DFT results

When an In atom (with a share of the trapped electrons; neighbours O at 2.16, 2.34 and 2.46 Å; nearest metal Zn at 2.99 Å; 2.49 Å from the defect) at interstitial H (charge -1; as a hydroxyl; nearest metals Ga at 2.4 Å, In at 2.5 Å, In at 2.6 Å, In at 2.8 Å and Ga at 3.0 Å) in low-density amorphous structure of InGaZnO4 at 4.75 grams per cubic centimetre is calculated with LAK on r2SCAN geometries (remark: such values missed their lab check, which had only other elements; a learned potential made the glass; it may ionize in a larger cell; metals trap two of the electrons, and in HSE06 such forms are almost never as stable as charge +1), the quadrupole coupling C_Q of ¹¹⁵In is -325 MHz and the field-gradient asymmetry η is 0.34.